Crystal  Symmetry  Case  Theory  Result
BaGaAl  P3m1  -  HSE12s  DOS within ~0.4 eV of E_F 0.528 states/eV per atom
Fe2Pt3  Fdd2  neutral Pt vacancy (site 2 of 2), 30-atom host supercell  DFT-PBEsol  DOS within ~0.4 eV of E_F 0.896 states/eV per atom; degree of spin polarisation around E_F -46.16 %; total spin magnetic moment of the cell 42.4 μ_B; maximum local spin moment 3.085 μ_B